First-principles data

1. ZrSiGe2 (space group Pmm2): HSE06 volume 25.8 Å³/atom
2. Y2PdMn3Sn4 (space group P-4m2), on the lattice of Y2PdMn3Ga4: HSE12 computed band gap 0.00 eV
3. Co3Si (cobalt silicide) (space group Cmcm, orthorhombic): PBEsol volume 10.3 Å³/atom
4. Mg2SiGeO6 (space group P1, triclinic), +1.5% strain along the [001] axis, no transverse cell relaxation: r²SCAN energy relative to the unstrained cell 1.358 meV/atom, uniaxial stress, positive in tension 3.155 GPa
5. Ag-Al compound AgAl3 (space group P6_3/mmc, hexagonal): rSCAN density of states within about 0.2 eV of the Fermi level 0.409 states/eV per atom
6. ordered Hf0.5Ti0.5Au (space group C2/m, monoclinic), uniaxially strained by +1.2% along [100]: PBEsol density of states within about 0.2 eV of the Fermi level 0.779 states/eV per atom, spin polarisation near the Fermi level 16.59 %, largest spin moment on one atom 0.850 μB, energy relative to the unstrained cell 0.401 meV/atom, uniaxial stress, positive in tension 0.781 GPa
7. W6TaHfS12Se4 (space group Imm2, orthorhombic): r²SCAN+D3(BJ) lattice constant a 3.251 Å, lattice constant b 50.23 Å, lattice constant c 5.630 Å, density 7.812 g/cm³, mean distance to the nearest neighbour 2.457 Å, shortest distance from Se to its first shell of neighbours 2.550 Å
8. PbZnTe2 (space group Amm2): r²SCAN+rVV10 computed band gap 0.00 eV
9. Sn2GeMgSe4 (space group Pm, monoclinic): r²SCAN computed band gap 0.00 eV
10. Hf2Co6B (space group Fm-3m), +0.75% biaxial strain in the (001) plane: PBEsol density 11.61 g/cm³, mean distance to the nearest neighbour 2.095 Å, shortest distance from B to its first shell of neighbours 1.935 Å, longest distance from B to its first shell of neighbours 1.949 Å, strain normal to the (001) plane -0.705 %
11. C4H5NO3 (space group P2_12_12_1, orthorhombic), under an applied pressure of 1 GPa: r²SCAN+D3(BJ) (remark: doubtful) hole mass (harmonic mean over directions) 5.563 m_e
12. Ba2CuO3 (barium copper oxide) (space group Immm, orthorhombic), +3.6% (001) biaxial strain: GAM volume 18.9 Å³/atom
13. cobaltic oxide (space group Ia-3, cubic): SevenNet-0 (machine-learned potential) (remark: without LO-TO splitting) highest zone-center phonon frequency 377 cm-1
14. SrPdSi2 (space group Cmcm): MS1 computed band gap 0.00 eV
15. PO2 (space group Im-3, cubic): LDA hole mass (harmonic mean over directions) 2.977 m_e
16. PbMoF6 (space group P312): HSE06 volume 17.6 Å³/atom
17. Pt-Ga-Pb compound Pt10GaPb (space group Pmmm, orthorhombic): PBEsol bulk modulus 239 GPa
18. Hf2TaVGe2 (hafnium tantalum vanadium germanide) (space group Immm, orthorhombic): PBEsol density of states within about 0.2 eV of the Fermi level 0.448 states/eV per atom
19. SrRhO6Cl (space group P312): HSE06 (remark: doubtful: two programs disagree under PBEsol) volume 12.3 Å³/atom
20. Li-Lu-Ni-Pb compound LiLuNiPb (space group F-43m, cubic), (001) in-plane biaxial strain of +1.5%, no out-of-plane cell relaxation: r²SCAN (remark: doubtful) mean electron effective mass 0.63 m_e
21. KZnP (potassium zinc phosphide) (space group P-6m2, hexagonal): optB88-vdW bulk modulus 48 GPa
22. cesium fluorosilicate (space group Fm-3m, cubic): r²SCAN computed band gap 8.09 eV
23. InGa3PSb3 (space group Amm2): PET-MAD-S 1.6 (machine-learned potential) shear modulus (Hill average) 28.92 GPa, Young's modulus (Hill average) 73.17 GPa, Poisson's ratio (Hill average) 0.265, Vickers hardness (empirical estimate) 4.367 GPa, longitudinal speed of sound in a polycrystal 4.117 km/s, transverse speed of sound in a polycrystal 2.328 km/s
24. C6H5NSe3 (space group P21/m), at 1 GPa: HSE06+D3(BJ) mean electron effective mass 1.47 m_e